Calculated properties

InGa3SbP3 [R3m] by WC (remark: doubtful: the gap is so narrow that the bands may be inverted) => conduction-band effective mass 0.07 m0
trigonal SSeW [P3̄m1], 2D form, thickness of 4 layers by DFT-LDA => conduction-band effective mass 0.56 m0
rhombohedral Bi₂GeTe₄ [R3̄m], 2D form, 1L nanosheet by rev-vdW-DF2 => conduction-band effective mass 0.10 m0
Sn3SSe5, sheet by DFT (PBEsol) (remark: doubtful) => conduction-band effective mass 0.32 m0
Ag3VO4 [C2/c] by PW91 => conduction-band effective mass 1.34 m0
rhombohedral AlGaIn₂O₆ [R3] by DFT (PBEsol) => conduction-band effective mass 0.21 m0
monoclinic CaSc₂Se₂Te₂ [P2/m] by DFT (PBEsol) (remark: doubtful) => conduction-band effective mass 0.36 m0
Sn3S2Se4 [C2/m], sheet, 2 layers by DFT (r2SCAN) (remark: doubtful) => conduction-band effective mass 0.34 m0
monoclinic AlAsGaInP₂ [Cm] by DFT (r2SCAN) => conduction-band effective mass 0.15 m0
triclinic GeSSe₃Sn [P1] by DFT (PBEsol) => conduction-band effective mass 0.22 m0
monoclinic Hf₂S₄Se₂Zr [C2/m], 2D form, 1L nanosheet by vdW-DF-cx (remark: doubtful) => conduction-band effective mass 0.44 m0
YSc4Al2N7 [Cm] by DFT (PBEsol) => conduction-band effective mass 0.27 m0